- C6H6In2F2O4 in P-1: DFT (LDA) (remark: doubtful) hole mass (harmonic mean over directions) 3.896 m_e